[PET-MAD corrected by r2SCAN] K2NiF4-type rubidium tetrafluorozincate: specific enthalpy of fusion = 246 kJ/kg, absolute value of the relative volume change upon melting = 24.3 %